DFT results

GaP (F-43m) with Ge on 6.25% of the P sites (1.5×10²¹ cm⁻³), periodic array of neutral dopants, at the undoped r2SCAN lattice, no spin-orbit coupling
functional: HSE06 on r²SCAN geometries
remark: not checked against measurements
rms hole–defect scattering matrix element of the dopant multiplied by supercell volume Ω, for q = 0.81 Å⁻¹ at 0.29 eV from the valence band maximum: 150 eV Å³

4H-SiC:Tl (P63mc, [Tl] = 1.3×10²¹ cm⁻³, 2.78% of C sites), periodic neutral impurity centers of 3m symmetry, hexagonal site with a first shell of 4 Si, pristine r2SCAN lattice vectors, non-SOC calculation
functional: LAK on r²SCAN geometries
remark: not checked against measurements; another form is close in energy, and other methods may prefer it
rms hole–defect scattering matrix element of the dopant multiplied by supercell volume Ω, for q = 0.79 Å⁻¹ at 0.27 eV from the valence band maximum: 81 eV Å³

GaP (F-43m) at 6.25% Be occupancy of the Ga site (1.5×10²¹ Be atoms per cm³), neutral dopants on a regular lattice, r2SCAN cell of the dopant-free crystal, SOC off
functional: LAK on r²SCAN geometries
remark: not checked against measurements
rms hole–defect scattering matrix element of the dopant multiplied by supercell volume Ω, for q = 0.81 Å⁻¹ at 0.29 eV from the valence band maximum: 20 eV Å³

AlSb:Cd (F-43m, N_Cd = 5.4×10²⁰ cm⁻³, 3.12% of Al sites), neutral dopants in a periodic supercell, lattice constants fixed at the undoped r2SCAN+rVV10 values, without SOC
functional: TASK on r²SCAN geometries
remark: not checked against measurements
rms hole–defect scattering matrix element of the dopant multiplied by supercell volume Ω, for q = 0.51 Å⁻¹ at 0.21 eV from the valence band maximum: 110 eV Å³

InAlP₂ (P-4m2) at a substitutional Zn doping level of 1.4×10²¹/cm³ (12.5% of Al positions), ordered alloy, neutral dopants in a periodic supercell, undoped r2SCAN lattice parameters, without SOC
functional: LAK on r²SCAN geometries
remark: not checked against measurements
rms hole–defect scattering matrix element of the dopant multiplied by supercell volume Ω, for q = 0.78 Å⁻¹ at 0.21 eV from the valence band maximum: 57 eV Å³

ZnTe:Sb (F-43m, N_Sb = 5.6×10²⁰ cm⁻³, 3.12% of Te sites), neutral dopants in a periodic supercell, lattice constants fixed at the undoped r2SCAN+rVV10 values, without SOC
functional: TASK on r²SCAN geometries
remark: not checked against measurements
rms hole–defect scattering matrix element of the dopant multiplied by supercell volume Ω, for q = 0.52 Å⁻¹ at 0.21 eV from the valence band maximum: 130 eV Å³

P-4m2 InAlP₂ with 6.8×10²⁰ Be atoms/cm³ occupying 6.25% of the In positions, ordered alloy, neutral dopants in a periodic supercell, undoped r2SCAN lattice parameters, without SOC
functional: HSE06 on r²SCAN geometries
remark: not checked against measurements
rms hole–defect scattering matrix element of the dopant multiplied by supercell volume Ω, for q = 0.55 Å⁻¹ at 0.19 eV from the valence band maximum: 23 eV Å³

γ-InSe (R3m) with 3.12 % of the In atoms substituted by Zn, i.e. 5.3×10²⁰ Zn per cm³, bulk vdW solid, neutral dopant array, site coordinated by 3 Se plus 1 In in the lower half of the layer (z), undoped-host lattice parameters from r2SCAN+rVV10, site point group 3m, SOC off
functional: r²SCAN on r²SCAN+rVV10 geometries
remark: not checked against measurements; another form is close in energy, and other methods may prefer it
rms hole–defect scattering matrix element of the dopant multiplied by supercell volume Ω, for q = 0.52 Å⁻¹ at 0.36 eV from the valence band maximum: 160 eV Å³

GaSb (F-43m) with Zn on 6.25% of the Ga sites (1.1×10²¹ cm⁻³), periodic array of neutral dopants, at the undoped r2SCAN+rVV10 lattice, no spin-orbit coupling
functional: r²SCAN
remark: not checked against measurements
rms hole–defect scattering matrix element of the dopant multiplied by supercell volume Ω, for q = 0.73 Å⁻¹ at 0.32 eV from the valence band maximum: 64 eV Å³

BAs (F-43m) at 3.12% Be occupancy of the B site (1.1×10²¹ Be atoms per cm³), neutral dopants on a regular lattice, r2SCAN cell of the dopant-free crystal, SOC off
functional: TASK on r²SCAN geometries
remark: not checked against measurements
rms hole–defect scattering matrix element of the dopant multiplied by supercell volume Ω, for q = 0.66 Å⁻¹ at 0.48 eV from the valence band maximum: 57 eV Å³